Computed values

1. tantalum arsenide in I41md, freestanding 1.24-nm-diameter nanowire oriented along the [100] direction, wire stoichiometry Ta12As12, 24 atoms in the 1D unit cell: r2SCAN (remark: partly reconstructed from the ideal cut; magnetic here, unlike the bulk, perhaps spuriously; another spin state competes; another spin state is nearly tied, and may conduct very differently) minimum local magnetic moment (negative if antiparallel to the largest) -0.02 μB, summed site magnetic moments Σm_i per 24-atom cell 0.77 μB